Task: estimate the r2SCAN result for ordered BaIn2.5Al1.5 in No. 115 (-1.5% biaxial strain in the (001) plane).
Answer: E_strain 3.562 meV per atom and average of the two in-plane principal stresses (tension taken as positive) -1.351 GPa